compound; case; method; remark; base-10 logarithm of the uptake rate on Ru(0001) relative to Si3N4 at 150 °C; base-10 logarithm of the uptake rate on Ru(0001) relative to Si3N4 at 250 °C; base-10 logarithm of the uptake rate on Ru(0001) relative to Si3N4 at 350 °C
bare Ru(0001) surface versus an amorphous Si3N4 surface with 4.3 NH2 per nm² and 4.3 NH per nm²; "initial uptake of bis(ethylcyclopentadienyl)ruthenium after the inhibitor 2,2,6,6-tetramethyl-3,5-heptanedione (enol) (100 Pa; a full layer wherever it stays), precursor at 10 Pa"; transition-state theory on rev-vdW-DF2//r2SCAN+rVV10 (no better than guessing on published processes); "this method missed its lab check on sticking probabilities; first steps on ideal surfaces, not a film's selectivity; one patch of a glass that a learned potential made; the slab has a lower form; this approach missed its lab check on selectivity; uptake on Ru(0001) is rough; uptake on Si3N4 is rough"; 6.2; 4.7; 3.9